First-principles data

Task: estimate the DFT-r2SCAN result for PdAuSn8 (C222) (+3% uniaxial strain along [010]).
Answer: N(E) within ~0.2 eV of EF 0.344 states/eV per atom

Task: estimate the DFT-r2SCAN result for Li₂CdPb (F4̄3m, No. 216).
Answer: N(E) within ~0.2 eV of EF 0.106 states/eV per atom

Q: What does DFT (LDA) give for C15b Laves phase MgCu₄Sn (remark: doubtful)?
A: The N(E) within ~0.2 eV of EF is 0.148 states/eV per atom.

Task: estimate the optB88-vdW result for L12 ScPt3 (Pm-3m).
Answer: N(E) within ~0.2 eV of EF 0.727 states/eV per atom, mean Fermi speed 3.785 10⁵ m/s, Hill shear modulus 93.46 GPa, polycrystalline Young's modulus (Hill) 242.9 GPa, C11 293.3 GPa and C12 155.8 GPa

Q: What does r²SCAN+D3(BJ) give for simple cubic Bi?
A: The N(E) within ~0.2 eV of EF is 0.538 states/eV per atom.

Task: estimate the DFT-PBE result for AgPd₂Sb₂ (P3̄m1, No. 164) (P = 2 GPa).
Answer: N(E) within ~0.2 eV of EF 0.414 states/eV per atom

Task: estimate the DFT-r2SCAN result for AuGa (Cmmm, No. 65).
Answer: N(E) within ~0.2 eV of EF 0.249 states/eV per atom

Q: What does vdW-DF-cx give for MoReTe₄ (P6̄m2, No. 187)?
A: The N(E) within ~0.2 eV of EF is 0.613 states/eV per atom.

Q: What does optB88-vdW give for rock-salt TiN (Fm3̄m, No. 225) (P = 10 GPa)?
A: The N(E) within ~0.2 eV of EF is 0.413 states/eV per atom and the mean Fermi speed is 7.115 10⁵ m/s.

Task: estimate the r²SCAN+rVV10 result for Ru₃C (Cmcm, No. 63) (P = 6 GPa).
Answer: N(E) within ~0.2 eV of EF 0.861 states/eV per atom

Task: estimate the vdW-DF-cx result for tetragonal SrRuO₃ (I4/mcm, No. 140).
Answer: N(E) within ~0.2 eV of EF 0.585 states/eV per atom, DOS spin polarization near EF -18.52 % and maximum spin magnetic moment on a single atom 1.056 Bohr magnetons
When SrRuO3 (perovskite, Pnma) is measured, the ordered moment is 1.4 μB (for Ru, neutron diffraction).

Q: What does DFT-PBEsol give for MnRu₄ (R3̄m, No. 166)?
A: The N(E) within ~0.2 eV of EF is 1.201 states/eV per atom.

Q: What does PBE+D3(BJ) give for TaMoSe₄ (P6̄m2, No. 187) (uniaxial strain ∥ [11̄00]: +1.2%)?
A: The N(E) within ~0.2 eV of EF is 0.437 states/eV per atom, the strain-induced change in total energy is 1.378 meV per atom and the axial stress under uniaxial loading (tensile positive) is 1.826 GPa.

Task: estimate the DFT-PBE result for hcp Pd.
Answer: N(E) within ~0.2 eV of EF 2.425 states/eV per atom

Task: estimate the DFT (LDA) result for PdNiSi₂ (P2₁/m, No. 11) (at the lattice parameters of PdNiGe₂).
Answer: N(E) within ~0.2 eV of EF 0.365 states/eV per atom

Q: What does DFT-PBE give for VNBr (Cmmm, No. 65) (P = 6 GPa)?
A: The N(E) within ~0.2 eV of EF is 0.417 states/eV per atom, the DOS spin polarization near EF is 57.64 % and the maximum spin magnetic moment on a single atom is 0.729 Bohr magnetons.

Q: What does DFT (LDA) give for Ni2InSb (P21) (at 12 GPa)?
A: The N(E) within ~0.2 eV of EF is 0.405 states/eV per atom.

Task: estimate the DFT-PBE result for ordered HfS₀.₅Se₁.₅ (P1, No. 1) (at the lattice parameters of Pt₂SSe₃).
Answer: N(E) within ~0.2 eV of EF 0.097 states/eV per atom

Q: What does DFT-PBEsol give for Pb2ZrNbO6 (P4/mmm) (+1.2% shear strain between [110] and [001]) (remark: doubtful: the cells may differ in a second way, such as a distortion that only some of them made, so their differences needn't come from the stated change)?
A: The N(E) within ~0.2 eV of EF is 0.336 states/eV per atom, the strain-induced change in total energy is -1.393 meV per atom and the σ_shear is 0.063 GPa.

Task: estimate the DFT-PBE result for hexagonal TiB₂.
Answer: N(E) within ~0.2 eV of EF 0.127 states/eV per atom

Task: estimate the rev-vdW-DF2 result for TiRhPdSn (F-43m) (at 15 GPa).
Answer: N(E) within ~0.2 eV of EF 0.833 states/eV per atom and mean Fermi speed 2.594 10⁵ m/s

Q: What does DFT-PBE give for CuAu₂In₃ (P3m1, No. 156) (remark: doubtful)?
A: The N(E) within ~0.2 eV of EF is 0.369 states/eV per atom.

Task: estimate the optB88-vdW result for rock-salt NbC (Fm-3m).
Answer: N(E) within ~0.2 eV of EF 0.382 states/eV per atom and mean Fermi speed 7.838 10⁵ m/s

Q: What does DFT-PBE give for Hf₂W (Cmmm, No. 65) (uniaxial strain ∥ [010]: +2.4%)?
A: The N(E) within ~0.2 eV of EF is 1.344 states/eV per atom.